{"compound": "MgAlFe2Ni4C2", "space_group": "I4/mmm, tetragonal", "method": "DFT-PBEsol", "computed band gap [eV]": 0.00}
{"compound": "Y4Ga2O", "space_group": "I4/mmm", "system": "(100) surface, 11.2 Å film", "method": "r²SCAN+D3(BJ)", "computed band gap [eV]": 0.00}
{"compound": "GaAl2P2As", "space_group": "Cm, monoclinic", "system": "neutral phosphorus vacancy defect (next to 2 Al and 2 Ga), 36-atom supercell", "method": "DFT (LDA)", "remark": "doubtful", "net spin moment of the cell [μB]": 0.001, "largest spin moment on one atom [μB]": 0.000}
{"compound": "NiCO5", "space_group": "P1, triclinic", "method": "r²SCAN+rVV10", "remark": "doubtful: a missing or small moment may come from starting with too little spin, or none", "lattice constant a [Å]": 3.092, "lattice constant b [Å]": 4.427, "lattice constant c [Å]": 5.663}